Calculated properties

DFT (r2SCAN) gives an In atom (bonded to 5 O; 3.81 Å from the defect) at an O vacancy holding two H (charge 0; as two H on metals; the missing O was bonded to 2 In and 1 Zn; nearest metals In at 2.1 Å, In at 2.5 Å, Zn at 2.5 Å, Zn at 2.6 Å and Zn at 3.7 Å) in amorphous InGaZnO4 with a low mass density of 4.75 g cm⁻³ (remark: not checked against measurements; a learned potential made the glass; with the core hole its sign may differ) an initial-state In 1s binding energy relative to the average for indium in the defect-free film of -0.04 eV and an In 1s binding energy shift in the initial-state approximation, relative to the same atom without the defect of 0.05 eV.
DFT (r2SCAN) predicts that an In atom (bonded to 6 O; 2.67 Å from the defect) at interstitial H (charge +1; as a hydroxyl; nearest metals In at 2.7 Å, Ga at 2.7 Å, In at 2.8 Å, In at 2.8 Å and Ga at 3.2 Å) in amorphous In-Ga-Zn-O (In:Ga:Zn = 4:2:3) (remark: not checked against measurements; a learned potential made the glass; without the cell's charged background, about 0.2 eV higher per unit of positive charge; with the core hole its sign may differ) has an initial-state In 1s binding energy relative to the average for indium in the defect-free film of 0.19 eV and an In 1s binding energy shift in the initial-state approximation, relative to the same atom without the defect of 0.23 eV.
DFT (r2SCAN) gives an In atom (neighbours O at 2.14, 2.14, 2.18, 2.23, 2.30 and 2.55 Å; nearest metal Ga at 3.12 Å) in amorphous In-Ga-O with In:Ga = 2:1 (undefected host, quenched structure no. 1) (remark: not checked against measurements; a learned potential made the glass) an initial-state In 1s binding energy relative to the average for indium in the defect-free film of -0.04 eV.
DFT (r2SCAN) gives an In atom (bonded to 5 O; 2.53 Å from the defect) at interstitial H (charge +1; as a hydroxyl; nearest metals In at 2.5 Å, In at 2.6 Å, In at 2.9 Å, In at 3.1 Å and In at 3.3 Å) in amorphous In2O3 (remark: not checked against measurements; a learned potential made the glass; the structure isn't a minimum in HSE06; without the cell's charged background, about 0.2 eV higher per unit of positive charge; with the core hole its sign may differ) an initial-state In 1s binding energy relative to the average for indium in the defect-free film of 0.37 eV and an In 1s binding energy shift in the initial-state approximation, relative to the same atom without the defect of 0.60 eV.
DFT (r2SCAN) predicts that an In atom (neighbours O at 2.06, 2.12, 2.15 and 2.17 Å; H at 1.82 Å; nearest metal Zn at 2.95 Å; 1.82 Å from the defect) at interstitial H (charge -1; as H on metal; nearest metals In at 1.8 Å, Ga at 2.7 Å, Ga at 2.7 Å, Zn at 2.8 Å and Zn at 2.9 Å) in amorphous In-Ga-Zn-O (In:Ga:Zn = 1:3:2) (remark: not checked against measurements; a learned potential made the glass; usually not the lowest form at this charge; without the cell's charged background, about 0.2 eV higher per unit of positive charge; with the core hole its sign may differ) has an initial-state In 1s binding energy relative to the average for indium in the defect-free film of -0.37 eV and an In 1s binding energy shift in the initial-state approximation, relative to the same atom without the defect of -0.34 eV.
DFT (r2SCAN) gives an In atom (bonded to 6 O; 3.39 Å from the defect) at interstitial H (charge -1; as H on metal; nearest metals Zn at 1.7 Å, In at 1.8 Å, Zn at 3.0 Å, In at 3.2 Å and In at 3.3 Å) in amorphous In-Zn-O with In:Zn = 2:1 (remark: not checked against measurements; a learned potential made the glass; usually not the lowest form at this charge; without the cell's charged background, about 0.2 eV higher per unit of positive charge; with the core hole its sign may differ) an initial-state In 1s binding energy relative to the average for indium in the defect-free film of -0.42 eV and an In 1s binding energy shift in the initial-state approximation, relative to the same atom without the defect of 0.03 eV.
DFT (r2SCAN) predicts that an In atom (bonded to 6 O; 2.76 Å from the defect) at interstitial H (charge +1; as a hydroxyl; nearest metals In at 2.4 Å, In at 2.5 Å, Ga at 2.6 Å, In at 2.8 Å and In at 3.0 Å) in amorphous In-Ga-Zn-O (In:Ga:Zn = 2:1:1) (remark: not checked against measurements; a learned potential made the glass; without the cell's charged background, about 0.2 eV higher per unit of positive charge; with the core hole its sign may differ) has an initial-state In 1s binding energy relative to the average for indium in the defect-free film of -0.03 eV and an In 1s binding energy shift in the initial-state approximation, relative to the same atom without the defect of 0.38 eV.
DFT (r2SCAN) predicts that an In atom (with a share of the trapped electrons; neighbours O at 2.10, 2.15, 2.21 and 2.53 Å; nearest metal In at 2.83 Å; 4.74 Å from the defect) at interstitial H (charge -1; as a hydroxyl; nearest metals Ga at 2.4 Å, In at 2.6 Å, In at 2.7 Å, In at 3.2 Å and In at 3.2 Å) in amorphous In-Ga-Zn-O (In:Ga:Zn = 2:2:1) (remark: not checked against measurements; a learned potential made the glass; metals trap two of the electrons, and in HSE06 such forms are almost never as stable as charge +1; includes a lasting rearrangement of the glass; without the cell's charged background, about 0.2 eV higher per unit of positive charge; with the core hole its sign may differ) has an initial-state In 1s binding energy relative to the average for indium in the defect-free film of 0.09 eV and an In 1s binding energy shift in the initial-state approximation, relative to the same atom without the defect of 0.18 eV.
DFT (r2SCAN) gives an In atom (neighbours O at 2.06, 2.09, 2.12, 2.15 and 2.17 Å; nearest metal In at 3.23 Å; 3.88 Å from the defect) at interstitial H (charge +1; as a hydroxyl; nearest metals Ga at 2.4 Å, In at 2.6 Å, In at 2.9 Å, In at 3.1 Å and In at 3.3 Å) in amorphous In-Ga-Zn-O (In:Ga:Zn = 10:1:1) (remark: not checked against measurements; a learned potential made the glass; includes a lasting rearrangement of the glass; without the cell's charged background, about 0.2 eV higher per unit of positive charge; with the core hole its sign may differ) an initial-state In 1s binding energy relative to the average for indium in the defect-free film of 0.13 eV and an In 1s binding energy shift in the initial-state approximation, relative to the same atom without the defect of 0.61 eV.
DFT (r2SCAN) predicts that an In atom (bonded to 4 O; 3.67 Å from the defect) at an O vacancy (charge 0; the missing O was bonded to 1 In, 1 Ga and 2 Zn; nearest metals In at 1.4 Å, Zn at 1.8 Å, Zn at 2.6 Å, Ga at 3.0 Å and Ga at 3.6 Å) in amorphous In-Ga-Zn-O (In:Ga:Zn = 3:1:2) (remark: not checked against measurements; a learned potential made the glass; with the core hole its sign may differ) has an initial-state In 1s binding energy relative to the average for indium in the defect-free film of -0.06 eV and an In 1s binding energy shift in the initial-state approximation, relative to the same atom without the defect of -0.14 eV.
DFT (r2SCAN) gives an In atom (bonded to 5 O; 2.92 Å from the defect) at interstitial H (charge -1; as a hydroxyl; nearest metals In at 2.7 Å, In at 2.8 Å, In at 2.9 Å, In at 3.0 Å and Zn at 3.1 Å) in amorphous In-Ga-Zn-O (In:Ga:Zn = 3:1:1) (remark: not checked against measurements; a learned potential made the glass; metals trap two of the electrons, and in HSE06 such forms are almost never as stable as charge +1; includes a lasting rearrangement of the glass; without the cell's charged background, about 0.2 eV higher per unit of positive charge; with the core hole its sign may differ) an initial-state In 1s binding energy relative to the average for indium in the defect-free film of 0.32 eV and an In 1s binding energy shift in the initial-state approximation, relative to the same atom without the defect of 0.19 eV.
DFT (r2SCAN) predicts that an In atom (bonded to 5 O and 1 H; to 5 O without the defect; 2.05 Å from the defect) at interstitial H (charge -1; as H on metal; nearest metals In at 2.0 Å, In at 2.1 Å, In at 2.3 Å, Zn at 2.8 Å and Ga at 3.4 Å) in amorphous In-Ga-Zn-O (In:Ga:Zn = 5:1:3) (remark: not checked against measurements; a learned potential made the glass; usually not the lowest form at this charge; without the cell's charged background, about 0.2 eV higher per unit of positive charge; with the core hole its sign may differ) has an initial-state In 1s binding energy relative to the average for indium in the defect-free film of -0.08 eV and an In 1s binding energy shift in the initial-state approximation, relative to the same atom without the defect of 0.20 eV.
DFT (r2SCAN) predicts that an In atom (bonded to 5 O; 3.67 Å from the defect) at an O vacancy (charge +2; the missing O was bonded to 1 In, 1 Ga and 1 Zn; nearest metals Zn at 2.3 Å, Ga at 2.7 Å, In at 3.0 Å, In at 3.1 Å and Ga at 3.4 Å) in amorphous In-Ga-Zn-O (In:Ga:Zn = 2:1:2) (remark: not checked against measurements; a learned potential made the glass; without the cell's charged background, about 0.2 eV higher per unit of positive charge; with the core hole its sign may differ) has an initial-state In 1s binding energy relative to the average for indium in the defect-free film of -0.09 eV and an In 1s binding energy shift in the initial-state approximation, relative to the same atom without the defect of 0.01 eV.
DFT (r2SCAN) gives an In atom (bonded to 5 O; 3.80 Å from the defect) at an O vacancy holding one H (charge -1; as H on metal; the missing O was bonded to 2 In and 2 Zn; nearest metals Zn at 1.9 Å, In at 2.1 Å, In at 2.1 Å, Zn at 2.5 Å and In at 3.2 Å) in amorphous In-Ga-Zn-O (In:Ga:Zn = 5:1:6) (remark: not checked against measurements; a learned potential made the glass; it may ionize in a larger cell; metals trap two of the electrons, and in HSE06 such forms are almost never as stable as charge +1; without the cell's charged background, about 0.2 eV higher per unit of positive charge; with the core hole its sign may differ) an initial-state In 1s binding energy relative to the average for indium in the defect-free film of 0.47 eV and an In 1s binding energy shift in the initial-state approximation, relative to the same atom without the defect of 0.06 eV.
DFT (r2SCAN) predicts that an In atom (with a share of the trapped electrons; neighbours O at 2.11, 2.23, 2.27 and 2.32 Å; nearest metal Zn at 2.53 Å; 2.53 Å from the defect) at interstitial H (charge -1; as a hydroxyl; nearest metals Zn at 2.3 Å, In at 2.5 Å, In at 2.6 Å, In at 2.6 Å and In at 2.8 Å) in amorphous In-Ga-Zn oxide (In:Ga:Zn = 4:1:1) (remark: not checked against measurements; a learned potential made the glass; it may ionize in a larger cell; metals trap two of the electrons, and in HSE06 such forms are almost never as stable as charge +1; without the cell's charged background, about 0.2 eV higher per unit of positive charge; with the core hole its sign may differ) has an initial-state In 1s binding energy relative to the average for indium in the defect-free film of 0.16 eV and an In 1s binding energy shift in the initial-state approximation, relative to the same atom without the defect of -0.47 eV.
DFT (r2SCAN) gives an In atom (bonded to 6 O; 2.50 Å from the defect) at interstitial H (charge +1; as a hydroxyl; nearest metals In at 2.5 Å, In at 2.7 Å, Ga at 3.0 Å, In at 3.2 Å and In at 3.3 Å) in amorphous In-Ga-Zn-O (In:Ga:Zn = 1:4:1) (remark: not checked against measurements; a learned potential made the glass; without the cell's charged background, about 0.2 eV higher per unit of positive charge; with the core hole its sign may differ) an initial-state In 1s binding energy relative to the average for indium in the defect-free film of -0.33 eV and an In 1s binding energy shift in the initial-state approximation, relative to the same atom without the defect of 0.10 eV.
DFT (r2SCAN) predicts that an In atom (bonded to 6 O; 2.71 Å from the defect) at interstitial H (charge -1; as a hydroxyl; nearest metals In at 2.6 Å, In at 2.7 Å, Ga at 2.8 Å, In at 2.8 Å and In at 3.0 Å) in amorphous In-Ga oxide (In:Ga = 1:1) (remark: not checked against measurements; a learned potential made the glass; the structure isn't a minimum in HSE06; metals trap two of the electrons, and in HSE06 such forms are almost never as stable as charge +1; includes a lasting rearrangement of the glass; without the cell's charged background, about 0.2 eV higher per unit of positive charge; with the core hole its sign may differ) has an initial-state In 1s binding energy relative to the average for indium in the defect-free film of -0.15 eV and an In 1s binding energy shift in the initial-state approximation, relative to the same atom without the defect of 0.35 eV.
DFT (r2SCAN) gives an In atom (bonded to 6 O; 3.93 Å from the defect) at interstitial H (charge -1; as H on metal; nearest metals In at 1.8 Å, Ga at 2.2 Å, Ga at 2.7 Å, Zn at 3.1 Å and In at 3.1 Å) in amorphous In-Ga-Zn oxide (In:Ga:Zn = 1:2:1) (remark: not checked against measurements; a learned potential made the glass; usually not the lowest form at this charge; without the cell's charged background, about 0.2 eV higher per unit of positive charge; with the core hole its sign may differ) an initial-state In 1s binding energy relative to the average for indium in the defect-free film of 0.13 eV and an In 1s binding energy shift in the initial-state approximation, relative to the same atom without the defect of 0.02 eV.
DFT (r2SCAN) gives an In atom (bonded to 6 O and 1 H; to 6 O without the defect; 1.91 Å from the defect) at interstitial H (charge -1; as H on metal; nearest metals In at 1.8 Å, In at 1.9 Å, Ga at 2.8 Å, Ga at 3.0 Å and Ga at 3.7 Å) in amorphous In-Ga-O with In:Ga = 3:1 (remark: not checked against measurements; a learned potential made the glass; usually not the lowest form at this charge; without the cell's charged background, about 0.2 eV higher per unit of positive charge; with the core hole its sign may differ) an initial-state In 1s binding energy relative to the average for indium in the defect-free film of -0.03 eV and an In 1s binding energy shift in the initial-state approximation, relative to the same atom without the defect of 0.18 eV.
DFT (r2SCAN) gives an In atom (bonded to 5 O; 3.90 Å from the defect) at an O vacancy (charge +2; the missing O was bonded to 1 In and 3 Zn; nearest metals Zn at 2.3 Å, Zn at 2.3 Å, Zn at 2.5 Å, In at 2.5 Å and Zn at 3.0 Å) in amorphous In-Zn-O with In:Zn = 1:1 (remark: not checked against measurements; a learned potential made the glass; without the cell's charged background, about 0.2 eV higher per unit of positive charge; with the core hole its sign may differ) an initial-state In 1s binding energy relative to the average for indium in the defect-free film of 0.26 eV and an In 1s binding energy shift in the initial-state approximation, relative to the same atom without the defect of 0.23 eV.